crystal	symmetry	case	method	remark	result
LuSn2	Cmcm	r2SCAN structure, axes c < a < b	r2SCAN with spin–orbit coupling + Boltzmann transport with a constant relaxation time	the same calculation in r2SCAN missed its lab check on Hall coefficients for a constant mean free path; the mean Hall coefficient's sign depends on the scattering that is assumed	ordinary weak-field Hall coefficient at 295 K (negative if electron-like) (field along a) -0.956 ×10⁻¹⁰ m³/C; ordinary weak-field Hall coefficient at 295 K (negative if electron-like) (field along b) -0.935 ×10⁻¹⁰ m³/C; ordinary weak-field Hall coefficient at 295 K (negative if electron-like) (field along c) -1.48 ×10⁻¹⁰ m³/C; ordinary weak-field Hall coefficient at 295 K (negative if electron-like) (averaged over directions) -1.12 ×10⁻¹⁰ m³/C
Hf2CoP	P21/m	r2SCAN structure, axes b < a < c	LAK + Boltzmann transport with a constant relaxation time	the same calculation in r2SCAN missed its lab check on Hall coefficients for a constant mean free path	ordinary weak-field Hall coefficient at 295 K (negative if electron-like) (averaged over directions) 0.239 ×10⁻¹⁰ m³/C
TiNiGe	Pnma, orthorhombic	geometry optimized at the r²SCAN level, axis convention b < a < c	HSE06 + Boltzmann transport with a constant mean free path	the same calculation in r2SCAN missed its lab check; its Fermi surface is small, so slight doping could change this greatly; so anisotropic that a polycrystal's value can lie far from the mean	ordinary weak-field Hall coefficient at 295 K (negative if electron-like) (field along a) -243 ×10⁻¹⁰ m³/C; ordinary weak-field Hall coefficient at 295 K (negative if electron-like) (field along b) 75.0 ×10⁻¹⁰ m³/C; ordinary weak-field Hall coefficient at 295 K (negative if electron-like) (field along c) 87.3 ×10⁻¹⁰ m³/C; ordinary weak-field Hall coefficient at 295 K (negative if electron-like) (averaged over directions) -27.0 ×10⁻¹⁰ m³/C
ScPdGe	P-62m	r2SCAN structure	HSE06 + Boltzmann transport with a constant mean free path	the same calculation in r2SCAN missed its lab check	ordinary weak-field Hall coefficient at 295 K (negative if electron-like) (field along a) 0.190 ×10⁻¹⁰ m³/C; ordinary weak-field Hall coefficient at 295 K (negative if electron-like) (field along c) 1.31 ×10⁻¹⁰ m³/C; ordinary weak-field Hall coefficient at 295 K (negative if electron-like) (averaged over directions) 0.562 ×10⁻¹⁰ m³/C
Cu3Ti-type Cu3Sn	-	crystal structure from r2SCAN, cell edges a, c, b in order of increasing length	HSE06 + Boltzmann transport with a constant mean free path	the same calculation in r2SCAN missed its lab check	ordinary weak-field Hall coefficient at 295 K (negative if electron-like) (field along a) 1.01 ×10⁻¹⁰ m³/C; ordinary weak-field Hall coefficient at 295 K (negative if electron-like) (field along b) 0.983 ×10⁻¹⁰ m³/C; ordinary weak-field Hall coefficient at 295 K (negative if electron-like) (field along c) 1.73 ×10⁻¹⁰ m³/C; ordinary weak-field Hall coefficient at 295 K (negative if electron-like) (averaged over directions) 1.24 ×10⁻¹⁰ m³/C
Sr3Al2Si2	Immm, orthorhombic	r2SCAN-relaxed structure, a < b < c	LAK + Boltzmann transport with a constant mean free path	the same calculation in r2SCAN missed its lab check; a component's sign depends on the scattering that is assumed; so anisotropic that a polycrystal's value can lie far from the mean; numerically unsure, as it hardly conducts in one direction	ordinary weak-field Hall coefficient at 295 K (negative if electron-like) (field along a) -0.842 ×10⁻¹⁰ m³/C; ordinary weak-field Hall coefficient at 295 K (negative if electron-like) (field along b) 0.795 ×10⁻¹⁰ m³/C; ordinary weak-field Hall coefficient at 295 K (negative if electron-like) (field along c) 3.14 ×10⁻¹⁰ m³/C; ordinary weak-field Hall coefficient at 295 K (negative if electron-like) (averaged over directions) 1.03 ×10⁻¹⁰ m³/C
CaIrSi3	I4mm, tetragonal	DFT-r2SCAN optimised crystal structure	HSE06 + Boltzmann transport with a constant relaxation time	the same calculation in r2SCAN missed its lab check on Hall coefficients for a constant mean free path	ordinary weak-field Hall coefficient at 295 K (negative if electron-like) (field along a) 3.35 ×10⁻¹⁰ m³/C; ordinary weak-field Hall coefficient at 295 K (negative if electron-like) (field along c) 0.145 ×10⁻¹⁰ m³/C; ordinary weak-field Hall coefficient at 295 K (negative if electron-like) (averaged over directions) 2.28 ×10⁻¹⁰ m³/C
Y3AlC3	Pmma	r2SCAN structure, axes b < a < c	r2SCAN with spin–orbit coupling + Boltzmann transport with a constant relaxation time	the same calculation in r2SCAN missed its lab check on Hall coefficients for a constant mean free path; without dispersion, so weakly bound layers or chains may lie too far apart; the mean Hall coefficient's sign depends on the scattering that is assumed; so anisotropic that a polycrystal's value can lie far from the mean	ordinary weak-field Hall coefficient at 295 K (negative if electron-like) (field along a) 0.502 ×10⁻¹⁰ m³/C; ordinary weak-field Hall coefficient at 295 K (negative if electron-like) (field along b) -4.74 ×10⁻¹⁰ m³/C; ordinary weak-field Hall coefficient at 295 K (negative if electron-like) (field along c) 0.021 ×10⁻¹⁰ m³/C; ordinary weak-field Hall coefficient at 295 K (negative if electron-like) (averaged over directions) -1.41 ×10⁻¹⁰ m³/C
CuNbTe2	P21/m	r2SCAN structure, axes b < a < c	HSE06 + Boltzmann transport with a constant relaxation time	the same calculation in r2SCAN missed its lab check on Hall coefficients for a constant mean free path; so anisotropic that a polycrystal's value can lie far from the mean	ordinary weak-field Hall coefficient at 295 K (negative if electron-like) (averaged over directions) 5.71 ×10⁻¹⁰ m³/C
CaZn2	P63/mmc, hexagonal	DFT-r2SCAN optimised crystal structure	PBEsol + Boltzmann transport with a constant relaxation time	the same calculation in r2SCAN missed its lab check on Hall coefficients for a constant mean free path	ordinary weak-field Hall coefficient at 295 K (negative if electron-like) (field along a) 1.81 ×10⁻¹⁰ m³/C; ordinary weak-field Hall coefficient at 295 K (negative if electron-like) (field along c) 1.83 ×10⁻¹⁰ m³/C; ordinary weak-field Hall coefficient at 295 K (negative if electron-like) (averaged over directions) 1.82 ×10⁻¹⁰ m³/C
KNb4O5F	P4/mmm, tetragonal	DFT-r2SCAN optimised crystal structure	r2SCAN with spin–orbit coupling + Boltzmann transport with a constant relaxation time	the same calculation in r2SCAN missed its lab check on Hall coefficients for a constant mean free path; a component's sign depends on the scattering that is assumed; so anisotropic that a polycrystal's value can lie far from the mean	ordinary weak-field Hall coefficient at 295 K (negative if electron-like) (field along a) -8.90 ×10⁻¹⁰ m³/C; ordinary weak-field Hall coefficient at 295 K (negative if electron-like) (field along c) 4.49 ×10⁻¹⁰ m³/C; ordinary weak-field Hall coefficient at 295 K (negative if electron-like) (averaged over directions) -4.44 ×10⁻¹⁰ m³/C
YAuIn	P-62m, hexagonal	DFT-r2SCAN optimised crystal structure	r2SCAN + Boltzmann transport with a constant mean free path	this method missed its lab check; so anisotropic that a polycrystal's value can lie far from the mean	ordinary weak-field Hall coefficient at 295 K (negative if electron-like) (field along a) 3.21 ×10⁻¹⁰ m³/C; ordinary weak-field Hall coefficient at 295 K (negative if electron-like) (field along c) 46.6 ×10⁻¹⁰ m³/C; ordinary weak-field Hall coefficient at 295 K (negative if electron-like) (averaged over directions) 17.7 ×10⁻¹⁰ m³/C
AgTe3	Im-3m	r2SCAN structure	HSE06 + Boltzmann transport with a constant relaxation time	the same calculation in r2SCAN missed its lab check on Hall coefficients for a constant mean free path; without dispersion, so weakly bound layers or chains may lie too far apart; the lattice has imaginary phonons at 295 K in one or more functionals	ordinary weak-field Hall coefficient at 295 K (negative if electron-like) -1.34 ×10⁻¹⁰ m³/C
La3Ru8B6	Fmmm, orthorhombic	r2SCAN-relaxed structure, a < b < c	HSE06 + Boltzmann transport with a constant relaxation time	the same calculation in r2SCAN missed its lab check on Hall coefficients for a constant mean free path; a component's sign depends on the scattering that is assumed	ordinary weak-field Hall coefficient at 295 K (negative if electron-like) (field along a) 0.302 ×10⁻¹⁰ m³/C; ordinary weak-field Hall coefficient at 295 K (negative if electron-like) (field along b) 2.29 ×10⁻¹⁰ m³/C; ordinary weak-field Hall coefficient at 295 K (negative if electron-like) (field along c) -3.05 ×10⁻¹⁰ m³/C; ordinary weak-field Hall coefficient at 295 K (negative if electron-like) (averaged over directions) -0.151 ×10⁻¹⁰ m³/C
VCoB3	Cmcm, orthorhombic	r2SCAN-optimized geometry with lattice parameters c < a < b	LAK + Boltzmann transport with a constant relaxation time	the same calculation in r2SCAN missed its lab check on Hall coefficients for a constant mean free path; the mean Hall coefficient's sign depends on the scattering that is assumed; so anisotropic that a polycrystal's value can lie far from the mean	ordinary weak-field Hall coefficient at 295 K (negative if electron-like) (field along a) -0.918 ×10⁻¹⁰ m³/C; ordinary weak-field Hall coefficient at 295 K (negative if electron-like) (field along b) -1.10 ×10⁻¹⁰ m³/C; ordinary weak-field Hall coefficient at 295 K (negative if electron-like) (field along c) 3.21 ×10⁻¹⁰ m³/C; ordinary weak-field Hall coefficient at 295 K (negative if electron-like) (averaged over directions) 0.399 ×10⁻¹⁰ m³/C
YCoSi2	Cmcm, orthorhombic	r2SCAN-optimized geometry with lattice parameters c < a < b	r2SCAN with spin–orbit coupling + Boltzmann transport with a constant mean free path	the same calculation in r2SCAN missed its lab check; so anisotropic that a polycrystal's value can lie far from the mean	ordinary weak-field Hall coefficient at 295 K (negative if electron-like) (field along a) 2.55 ×10⁻¹⁰ m³/C; ordinary weak-field Hall coefficient at 295 K (negative if electron-like) (field along b) 0.659 ×10⁻¹⁰ m³/C; ordinary weak-field Hall coefficient at 295 K (negative if electron-like) (field along c) 1.82 ×10⁻¹⁰ m³/C; ordinary weak-field Hall coefficient at 295 K (negative if electron-like) (averaged over directions) 1.68 ×10⁻¹⁰ m³/C
LuNiPb	P-62m, hexagonal	DFT-r2SCAN optimised crystal structure	LAK + Boltzmann transport with a constant mean free path	the same calculation in r2SCAN missed its lab check; so anisotropic that a polycrystal's value can lie far from the mean	ordinary weak-field Hall coefficient at 295 K (negative if electron-like) (field along a) 2.12 ×10⁻¹⁰ m³/C; ordinary weak-field Hall coefficient at 295 K (negative if electron-like) (field along c) 39.4 ×10⁻¹⁰ m³/C; ordinary weak-field Hall coefficient at 295 K (negative if electron-like) (averaged over directions) 14.6 ×10⁻¹⁰ m³/C
yttrium disilicide	P6/mmm, hexagonal	DFT-r2SCAN optimised crystal structure	PBEsol + Boltzmann transport with a constant mean free path	the same calculation in r2SCAN missed its lab check; the lattice has imaginary phonons at 295 K in one or more functionals; the mean Hall coefficient's sign depends on the scattering that is assumed	ordinary weak-field Hall coefficient at 295 K (negative if electron-like) (field along a) -0.313 ×10⁻¹⁰ m³/C; ordinary weak-field Hall coefficient at 295 K (negative if electron-like) (field along c) 0.692 ×10⁻¹⁰ m³/C; ordinary weak-field Hall coefficient at 295 K (negative if electron-like) (averaged over directions) 0.022 ×10⁻¹⁰ m³/C
alpha-gold monoselenide	-	r2SCAN-optimized geometry with lattice parameters b < c < a	PBEsol + Boltzmann transport with a constant relaxation time	the same calculation in r2SCAN missed its lab check on Hall coefficients for a constant mean free path; without dispersion, so weakly bound layers or chains may lie too far apart; a component's sign depends on the scattering that is assumed; so anisotropic that a polycrystal's value can lie far from the mean; numerically unsure, as it hardly conducts in one direction	ordinary weak-field Hall coefficient at 295 K (negative if electron-like) (averaged over directions) -37.2 ×10⁻¹⁰ m³/C
B2 ScCd	-	DFT-r2SCAN optimised crystal structure	PBEsol + Boltzmann transport with a constant mean free path	the same calculation in r2SCAN missed its lab check	ordinary weak-field Hall coefficient at 295 K (negative if electron-like) 1.36 ×10⁻¹⁰ m³/C
Heusler Ni2NbGa	Fm-3m, cubic	DFT-r2SCAN optimised crystal structure	r2SCAN + Boltzmann transport with a constant relaxation time	this method missed its lab check on Hall coefficients for a constant mean free path; the lattice has imaginary phonons at 295 K in one or more functionals	ordinary weak-field Hall coefficient at 295 K (negative if electron-like) 1.60 ×10⁻¹⁰ m³/C
Y2Rh3Ge	R-3m, rhombohedral	DFT-r2SCAN optimised crystal structure	r2SCAN + Boltzmann transport with a constant relaxation time	this method missed its lab check on Hall coefficients for a constant mean free path; so anisotropic that a polycrystal's value can lie far from the mean	ordinary weak-field Hall coefficient at 295 K (negative if electron-like) (field along a) -1.50 ×10⁻¹⁰ m³/C; ordinary weak-field Hall coefficient at 295 K (negative if electron-like) (field along c) 3.08 ×10⁻¹⁰ m³/C; ordinary weak-field Hall coefficient at 295 K (negative if electron-like) (averaged over directions) 0.027 ×10⁻¹⁰ m³/C
Ca3TlN	Pm-3m	r2SCAN structure	r2SCAN with spin–orbit coupling + Boltzmann transport with a constant mean free path	the same calculation in r2SCAN missed its lab check; the mean Hall coefficient's sign depends on the scattering that is assumed	ordinary weak-field Hall coefficient at 295 K (negative if electron-like) 0.251 ×10⁻¹⁰ m³/C
LuNi4Sn	F-43m	r2SCAN structure	PBEsol + Boltzmann transport with a constant relaxation time	the same calculation in r2SCAN missed its lab check on Hall coefficients for a constant mean free path	ordinary weak-field Hall coefficient at 295 K (negative if electron-like) 1.32 ×10⁻¹⁰ m³/C
Li2RhGa	F-43m, cubic	DFT-r2SCAN optimised crystal structure	r2SCAN with spin–orbit coupling + Boltzmann transport with a constant mean free path	the same calculation in r2SCAN missed its lab check; the mean Hall coefficient's sign depends on the scattering that is assumed	ordinary weak-field Hall coefficient at 295 K (negative if electron-like) -0.294 ×10⁻¹⁰ m³/C
Y2RhSi3	P63/mmc, hexagonal	DFT-r2SCAN optimised crystal structure	r2SCAN + Boltzmann transport with a constant mean free path	this method missed its lab check	ordinary weak-field Hall coefficient at 295 K (negative if electron-like) (field along a) 1.43 ×10⁻¹⁰ m³/C; ordinary weak-field Hall coefficient at 295 K (negative if electron-like) (field along c) 20.9 ×10⁻¹⁰ m³/C; ordinary weak-field Hall coefficient at 295 K (negative if electron-like) (averaged over directions) 7.91 ×10⁻¹⁰ m³/C
La2NiGa10	I4/mmm, tetragonal	DFT-r2SCAN optimised crystal structure	PBEsol + Boltzmann transport with a constant mean free path	the same calculation in r2SCAN missed its lab check; a component's sign depends on the scattering that is assumed; so anisotropic that a polycrystal's value can lie far from the mean	ordinary weak-field Hall coefficient at 295 K (negative if electron-like) (field along a) 9.99 ×10⁻¹⁰ m³/C; ordinary weak-field Hall coefficient at 295 K (negative if electron-like) (field along c) -0.348 ×10⁻¹⁰ m³/C; ordinary weak-field Hall coefficient at 295 K (negative if electron-like) (averaged over directions) 6.54 ×10⁻¹⁰ m³/C
Li2Ca2Ta3O10	I4/mmm	r2SCAN structure	LAK + Boltzmann transport with a constant mean free path	the same calculation in r2SCAN missed its lab check; so anisotropic that a polycrystal's value can lie far from the mean; numerically unsure, as it hardly conducts in one direction	ordinary weak-field Hall coefficient at 295 K (negative if electron-like) (field along a) -35.5 ×10⁻¹⁰ m³/C; ordinary weak-field Hall coefficient at 295 K (negative if electron-like) (field along c) -13.3 ×10⁻¹⁰ m³/C; ordinary weak-field Hall coefficient at 295 K (negative if electron-like) (averaged over directions) -28.1 ×10⁻¹⁰ m³/C
nickel monoboride	Cmcm, orthorhombic	setting with a shortest and b longest	r2SCAN + Boltzmann transport with electron-phonon scattering	this method missed its lab check on Hall coefficients for a constant mean free path	ordinary weak-field Hall coefficient at 295 K (negative if electron-like) (field along a) 1.08 ×10⁻¹⁰ m³/C; ordinary weak-field Hall coefficient at 295 K (negative if electron-like) (field along b) 3.94 ×10⁻¹⁰ m³/C; ordinary weak-field Hall coefficient at 295 K (negative if electron-like) (field along c) 1.50 ×10⁻¹⁰ m³/C; ordinary weak-field Hall coefficient at 295 K (negative if electron-like) (averaged over directions) 2.17 ×10⁻¹⁰ m³/C; phonon-limited Hall mobility at 295 K (from the means over directions) 23 cm²/(V s)
A15 Mo3Ge	Pm-3n, cubic	DFT-r2SCAN optimised crystal structure	r2SCAN + Boltzmann transport with a constant relaxation time	this method missed its lab check on Hall coefficients for a constant mean free path; the mean Hall coefficient's sign depends on the scattering that is assumed	ordinary weak-field Hall coefficient at 295 K (negative if electron-like) 0.241 ×10⁻¹⁰ m³/C
HfMoP	P-62m	r2SCAN structure	r2SCAN with spin–orbit coupling + Boltzmann transport with a constant mean free path	the same calculation in r2SCAN missed its lab check; the mean Hall coefficient's sign depends on the scattering that is assumed; so anisotropic that a polycrystal's value can lie far from the mean	ordinary weak-field Hall coefficient at 295 K (negative if electron-like) (field along a) 7.10 ×10⁻¹⁰ m³/C; ordinary weak-field Hall coefficient at 295 K (negative if electron-like) (field along c) -5.18 ×10⁻¹⁰ m³/C; ordinary weak-field Hall coefficient at 295 K (negative if electron-like) (averaged over directions) 3.00 ×10⁻¹⁰ m³/C
TaNi2Te2	Pnma, orthorhombic	geometry optimized at the r²SCAN level, axis convention b < a < c	HSE06 + Boltzmann transport with a constant relaxation time	the same calculation in r2SCAN missed its lab check on Hall coefficients for a constant mean free path; without dispersion, so weakly bound layers or chains may lie too far apart; the mean Hall coefficient's sign depends on the scattering that is assumed; so anisotropic that a polycrystal's value can lie far from the mean; numerically unsure, as it hardly conducts in one direction	ordinary weak-field Hall coefficient at 295 K (negative if electron-like) (field along a) 1.45 ×10⁻¹⁰ m³/C; ordinary weak-field Hall coefficient at 295 K (negative if electron-like) (field along b) -5.79 ×10⁻¹⁰ m³/C; ordinary weak-field Hall coefficient at 295 K (negative if electron-like) (field along c) 6.44 ×10⁻¹⁰ m³/C; ordinary weak-field Hall coefficient at 295 K (negative if electron-like) (averaged over directions) 0.699 ×10⁻¹⁰ m³/C